Calculated properties

Task: estimate the r2SCAN+rVV10 result for an α-In<sub>2</sub>Se<sub>3</sub>-structured Ga<sub>2</sub>S<sub>3</sub> single layer (at +4% biaxial strain, in a form with sixfold metals and the middle anion centred (AbCaB), on the polar form's lattice) (remark: not checked against measurements).
Answer: energy relative to the polar form 628.80 meV per 5-atom cell

Task: estimate the r2SCAN result for an α-In<sub>2</sub>Se<sub>3</sub>-structured In<sub>2</sub>S<sub>3</sub> single layer (at -4% biaxial strain, in a form with sixfold metals and the middle anion moved along a lattice vector, on the polar form's lattice) (remark: not checked against measurements).
Answer: energy relative to the polar form -97.34 meV per 5-atom cell